{"compound": "reaction Si3H8* → SiH3SiHSiH3* + H* on Si-terminated CoSi2(111) precovered with 2.7 Me-amd per nm²", "system": "1.49 nm² cell, Me-amd: N,N'-dimethylacetamidinate", "method": "harmonic transition-state theory on RPBE//rev-vdW-DF2", "remark": "the layer has a lower arrangement that the search missed; the surface itself rearranges; the layer rearranges into a higher form than its reference, and a lower one may exist", "log10 of the reactive sticking probability at 300 °C, assuming no blocking by the layer": -18.1}
{"compound": "CHCHCCHCH* → CHCHCCHC* + H* on the Al-terminated NiAl(100) surface", "method": "rev-vdW-DF2", "remark": "this method missed its lab check", "activation energy from the adsorbed reactant [eV]": 2.07}
{"compound": "the reaction N2H4* → 2 NH2* on Mo(321) precovered with 12.6 NH per nm²", "system": "1.11 nm² cell", "method": "harmonic transition-state theory on optB88-vdW//rev-vdW-DF2", "remark": "the same calculation in rev-vdW-DF2 missed its lab check on clean surfaces' barriers; the barrier may be too high, as the path starts above the reactants' lowest state", "log10 of the forward rate constant in s⁻¹ at 200 °C": 7.5, "log10 of the forward rate constant in s⁻¹ at 300 °C": 8.4, "log10 of the forward rate constant in s⁻¹ at 400 °C": 9.0, "log₁₀(k_−1/s⁻¹), reverse step, per site with θ = 1 for each reacting adsorbate, T = 300 °C": -25.6}
{"compound": "interstitial C atom in the vicinity of the a-Al2O3/a-InGa3Zn2O8 interface", "system": "0.8 Å into the amorphous InGa3Zn2O8 from interface 2, bonded to 1 Ga + 2 O at charge +2, bonded to 1 Ga + 1 In + 1 O at charge 0", "method": "HISS", "remark": "one site in one model; includes a wider rearrangement of the stack; the same calculation in HSE06 missed its lab check", "spacing of the (q/q−1) and (q+1/q) charge transition levels, U_eff = ε(q/q−1) − ε(q+1/q), at q = +1 [eV]": -1.16}
{"compound": "bixbyite In2O3", "space_group": "Ia-3", "system": "interstitial B, charge +3", "method": "PBEsol (partly with r²SCAN force constants) + T-matrix", "remark": "not checked against measurements; the defect's scattering is probably a little low; a charged defect's resonance can depend on the cell's size", "ν_res, lowest resonant scattering frequency of phonons, sharp or broad, from phase shifts [THz]": 2.6}
{"compound": "gas-phase reaction Ru(OH)2F3 + H2O → Ru(OH)3F2 + HF", "method": "ωB97M-V//ωB97X-D3(BJ)", "remark": "this method missed its lab check on transition metals' reaction enthalpies", "298 K reaction enthalpy [kJ/mol]": -23.9, "molar Gibbs energy change on reaction at 100 °C and a pressure of 1 bar [kJ/mol]": -20.5, "molar Gibbs energy change on reaction at 200 °C and a pressure of 1 bar [kJ/mol]": -19.7, "molar Gibbs energy change on reaction at 300 °C and a pressure of 1 bar [kJ/mol]": -19.0, "molar Gibbs energy change on reaction at 400 °C and a pressure of 1 bar [kJ/mol]": -18.4}
{"compound": "luzonite-type Ga3AlAs4", "system": "Ni-for-Ga substitution (Ni_Ga), chemically ordered alloy", "method": "r²SCAN with HSE06 band edges", "remark": "a charge may not be stable; this method missed its lab check", "lower limit of the stable charge states [e]": -2}
{"compound": "aqueous-phase Ge-O bond scission by H3PO4 in the SiGe oxide model cluster Ge(OH)3-OSiH3", "system": "associative attack at 1 molar etchant, with 6 more water molecules included explicitly", "method": "r²SCAN-D4/SMD//B3LYP-D4", "remark": "this method missed its lab check; the change with temperature is unreliable", "log10 of the pseudo-first-order Eyring rate constant per bond in s⁻¹ at 80 °C and 1 mol/L etchant": 4.5, "log10 of the pseudo-first-order Eyring rate constant per bond in s⁻¹ at 160 °C and 1 mol/L etchant": 3.9}
{"compound": "Hf(NH)Br3* dissociation into HfBr3* and NH* on the Hf/N-terminated HfN(100) surface", "method": "rev-vdW-DF2", "remark": "this method puts whole depositions too far uphill", "ΔEr (each adsorbed species calculated separately) [eV]": 2.29}
{"compound": "wurtzite gallium(III) nitride", "system": "Li-for-Ga substitution adjacent to a F interstitial defect (Li_Ga–F_i), spin magnetic moments of 1 and 0 μB in charge states 0 and -1, respectively", "method": "r2SCAN meta-GGA", "remark": "the same atoms are lower as another defect", "ΔQ (0/-1) [amu^½ Å]": 1.71, "largest single-atom relaxation between charge states 0 and -1 [angstrom]": 0.18}
{"compound": "amorphous 5:1:6 indium-gallium-zinc oxide", "system": "O atom (bonded to 1 In, 1 Ga and 2 Zn at 1.83 to 2.35 Å), defect-free, melt-quenched sample 5", "method": "r²SCAN with semicore states", "remark": "such values missed their lab check; a learned potential made the glass", "¹⁷O quadrupole coupling C_Q (eQV_zz/h) [MHz]": -3.08}
{"compound": "cleavage of HCN* into CH* and N* on the Al/Cu-terminated (101) surface of θ-phase CuAl2", "method": "optB88-vdW//rev-vdW-DF2", "remark": "not checked against measurements; the surface itself rearranges", "ΔEr (each adsorbed species calculated separately) [eV]": -0.65}
{"compound": "OH-terminated m-ZrO2(-111) (4.5 bridging OH nm⁻²)", "system": "surface Zr atom (bonded to 6 O, and to S of the adsorbate; 1.6 Å below the adsorbate-free surface's top heavy atom) beside intact adsorbed HexSH, coverage 0.75 × 10¹⁴ cm⁻²", "method": "PBEsol ΔSCF on r²SCAN+rVV10 geometries", "remark": "its lab check passed, but had no case like this; at best metastable, as a reacted form is lower; less sure for a transition metal in a compound", "binding energy offset of the zirconium 3d5/2 photoemission peak from the substrate's own peak [eV]": -0.27}
{"compound": "ferroelectric orthorhombic hafnia", "system": "Zr-for-Hf substitution (Zr_Hf), charge -1, spin 1/2, about C1 symmetry, nucleus: Zr with 7 O at 2.10 to 2.29 Å, part of the defect and with the most spin", "method": "HSE06 hybrid DFT", "remark": "not checked against measurements; the electron may be partly the host's own", "⁹¹Zr quadrupole coupling constant CQ [MHz]": 33.9, "η_EFG": 0.08}
{"compound": "a-Al3O3N", "system": "reaction Al-O + H2 → Al-H + H-O of one molecule with one Al-O bond, for one typical Al–O bond of length 1.84 Å, Al bound to 3 O and 1 N, departing O bound to 3 Al, Al–O–Al angles of 112° and 141° to this bond", "method": "PBE0-D3(BJ) on r²SCAN+rVV10 geometries", "remark": "a learned potential made the glass; the molecule falls apart with no barrier", "calculated Γ-point band gap of the product supercell [eV]": 5.53}
{"compound": "amorphous In-Zn oxide (In:Zn = 1:1)", "system": "O atom (bonded to 2 In and 2 Zn; 3.89 Å from the defect) at interstitial H (charge -1; as a hydroxyl; nearest metals Zn at 2.6 Å, Zn at 2.6 Å, In at 2.7 Å, In at 2.7 Å and Zn at 3.0 Å)", "method": "LAK on r²SCAN geometries", "remark": "such values missed their lab check; a learned potential made the glass; it may ionize in a larger cell; metals trap two of the electrons, and in HSE06 such forms are almost never as stable as charge +1; includes a lasting rearrangement of the glass; the sign means little, as η is near 1", "¹⁷O quadrupole coupling C_Q (eQV_zz/h) [MHz]": 2.36}
{"compound": "rearranged form of hydroxylated tetragonal SrTiO3(001), SrO-ended, with OH that bridge two Sr and lattice OH, after replacing 5.0 OH per nm² by Cl", "system": "reaction OH(surface) + HCl(g) → Cl(surface) + H2O(g), 1.21 nm² cell", "method": "HSE06//r²SCAN+rVV10", "remark": "not checked against measurements; a rebuilt layer, which a real surface needn't reach", "integral reaction energy at this coverage, averaged from zero coverage [eV]": -0.82, "average reaction energy from 3.3 per nm² to this coverage [eV]": -0.49}
{"compound": "Si-H bond oxidation by H2O2 together with HF in water, with the Si(SiH3)F2-H cluster representing silicon", "system": "extra explicit H2O: 3, etchant: 1 M and preassociated, oxidation: multistep", "method": "LC-ωPBE-D3(BJ)/SMD//B3LYP-D4", "remark": "this method missed its lab check", "G(reactant complex) − G(separated reactants) at 25 °C [kJ/mol]": 21.7, "G_rel of the intermediate (adduct, 25 °C, separated reactants as reference) [kJ/mol]": 36.0, "Gibbs free energy of TS2 (H–O formation, Si–H and O–O cleavage, H transfer) relative to the separated reactants at 25 °C [kJ/mol]": 95.9, "Gibbs free energy of the product complex relative to the separated reactants at 25 °C [kJ/mol]": -453.8}
{"compound": "Langmuir–Hinshelwood step cyclo[C(CH3)(O)CHCHCHCH](a) + O(a) → cyclo[C(CH3)(O)CHCCHCH](a) + OH(a) over Rh(100)", "method": "r²SCAN+rVV10//rev-vdW-DF2", "remark": "the same calculation in rev-vdW-DF2 missed its lab check", "activation barrier with respect to the separately adsorbed reactants [eV]": 1.53}
{"compound": "ZnSe (F-43m) at a substitutional Li doping level of 6.9×10²⁰ cm⁻³ (Zn-site dopant fraction x = 3.12%)", "system": "neutral dopants in a periodic supercell, undoped r2SCAN lattice parameters, without SOC", "method": "TASK on r²SCAN geometries", "remark": "not checked against measurements", "EV − EF [eV]": 0.138, "E_CBM − EF [eV]": 3.008}
{"compound": "α-PdCl2(110)", "system": "reaction Pd(THF)* + THF(g) → Pd(THF)2* at a top Pd atom (originally bonded to 4 Cl), 1.55 nm² cell", "method": "rev-vdW-DF2//r²SCAN+rVV10", "remark": "not checked against measurements; a state may be metastable", "reaction energy for uptake of the ligand [eV]": -0.60}
{"compound": "rutile titania", "space_group": "P4_2/mnm, No. 136", "system": "Ta-for-Ti substitution (Ta_Ti), charge 0, spin 1/2, about C2v symmetry, nucleus: Ti with 6 O at 1.86 to 2.03 Å, 2.86 Å from the atom with the most spin, the lower in isotropic coupling's size of 2 such", "method": "DD-PBE0 on HSE06 geometries", "remark": "the defect's images may have set the spin's place", "atomic spin population (Voronoi partitioning) [electrons]": 0.100}
{"compound": "a-InZnO (In:Zn = 2:1)", "system": "O atom (neighbours Zn at 1.96 Å (which has 5 O), In at 2.07 Å (5 O), In at 2.25 Å (6 O), In at 2.30 Å (6 O)), pristine structure from quench run 5, 1 eV line broadening, absolute energy scale set by the measured peak of ZnO", "method": "LAK with a full core hole on r²SCAN geometries", "remark": "not checked against measurements; a learned potential made the glass", "peak absorption cross section at the oxygen K edge (1st peak out of 4) [Mb]": 0.93, "O K-edge XAS peak cross-section (peak 2 of 4) [Mb]": 0.70, "absolute height of the 3rd of 4 oxygen K-edge absorption peaks [Mb]": 0.41, "photoabsorption cross-section σ at O K-edge peak 4 of 4 [Mb]": 0.37}
{"compound": "amorphous InGaZnO4 (cooled at 3 K/ps)", "system": "O atom (bonded to 3 In and 1 Ga; 2.75 Å from the defect) at an O vacancy (charge +2; the missing O was bonded to 2 In and 1 Ga; nearest metals Ga at 2.3 Å, In at 2.5 Å, Zn at 2.6 Å, In at 2.9 Å and Zn at 3.2 Å)", "method": "r2SCAN meta-GGA", "remark": "such values missed their lab check; a learned potential made the glass; includes a lasting rearrangement of the glass", "¹⁷O quadrupole coupling C_Q (eQV_zz/h) [MHz]": 2.83, "quadrupolar asymmetry": 0.82}
{"compound": "bare Ru(0001)", "system": "ordered monolayer of the amine C10H6F17N (R-NH2 → RNH2*, R = 1H,1H,2H,2H-perfluorodecyl), 3.17 molecules per nm², 2 per cell", "method": "rev-vdW-DF2", "total number of gauche linkages in the tails [per cell]": 0, "mean number of surface anchoring bonds [per molecule]": 1, "average N(molecule)–Ru(surface) bond distance [angstrom]": 2.23}
{"compound": "reaction SiFI3* → SiFI2* + I* on Si-terminated ZrSi2(021) (axes c < a < b)", "method": "rev-vdW-DF2", "remark": "not checked against measurements", "ΔEr (each adsorbed species calculated separately) [eV]": -1.72}
{"compound": "ScAl", "space_group": "Pm-3m, No. 221", "system": "unsupported nanowire of diameter 1 nm with its axis along [111], made, modeled as a periodic Al12Sc12 cell of 24 atoms", "method": "PBEsol on rescaled r²SCAN geometries", "remark": "partly reconstructed from the ideal cut", "density of states at the Fermi level [states/(eV atom)]": 1.01}
{"compound": "clean MgO(100) surface", "system": "ordered monolayer of C6H6O (R-OH → RO* + H*, R = phenyl, H* on a surface anion), 3.25 molecules/nm², 2 per cell", "method": "optB88-vdW on rev-vdW-DF2 geometries", "remark": "not checked against measurements; protons moved, so the layer isn't quite the equation's product", "energy of reaction per attached molecule starting from the unfunctionalised substrate and the gas (negative if downhill) [eV]": -1.35}
{"compound": "niobium disilicide (NbSi2)", "space_group": "P6_222, No. 180", "system": "Ta in solid solution, Δμi ≤ 0 and vacancy E_f ≥ 0 as the only bounds on the rich limits, no limits from other compounds", "method": "r2SCAN meta-GGA", "remark": "not checked against measurements", "activation energy for interstitial diffusion at equilibrium under Nb-rich conditions, referenced to the most stable site [eV]": 5.40, "activation energy for interstitial diffusion at equilibrium under Si-rich conditions, referenced to the most stable site [eV]": 7.01}
{"compound": "the first transition state in the aqueous cleavage of the Si-N bond of Si(CH3)2(NH2)-NHSiH3 (a cluster model of SiCN) by HF2⁻ with NH4⁺", "system": "3 further explicit waters, etchant at 1 mol/L, its parts already together, associative path; at this point: Si-F forms", "method": "B3LYP-D4/C-PCM", "length of the Si–N bond to the leaving group [angstrom]": 1.713, "magnitude of the imaginary wavenumber [cm^-1]": 61, "forming Si–F bond distance [angstrom]": 2.563, "∠(incoming group···central atom–leaving group) [°]": 80}
{"compound": "gas-phase dissociative electron attachment e⁻ + YCl3(NHMe2) → YCl3⁻ + HNMe2", "method": "CCSD(T)//ωB97X-D3(BJ)", "remark": "not checked against measurements", "thermodynamic energy threshold E_thr at 0 K [eV]": 0.21}
{"compound": "amorphous Ga-Zn oxide (Ga:Zn = 2:1)", "system": "O atom (neighbours Ga at 1.86 Å (which has 5 O), Ga at 1.87 Å (4 O), Zn at 1.94 Å (3 O); 2.48 Å from the defect) at an O vacancy with one H 2.8 Å away (charge -1; as H on metal; the missing O was bonded to 2 Ga and 1 Zn; the metals nearest to the vacant site are Ga at 1.5 Å, Ga at 1.5 Å, Zn at 2.6 Å, Ga at 3.5 Å and Zn at 3.5 Å)", "method": "r2SCAN meta-GGA", "remark": "not checked against measurements; a learned potential made the glass; metals trap two of the electrons; without the cell's charged background, about 0.2 eV higher per unit of positive charge; with the core hole its sign may differ", "initial-state O 1s core-level binding energy shift relative to the O average in the defect-free film [eV]": -0.77, "ΔEB(O 1s, initial state) with respect to the same site in the defect-free cell [eV]": -0.86}